Simulation summary

Compound; Symmetry; System; Method; Calculated largest gap near E_F [eV]; Calculated E_LUMO − E_HOMO [eV]
BaAl2S2Se2; #66; As at the S position, site fraction 1/8; mBEEF; 2.216; 0.837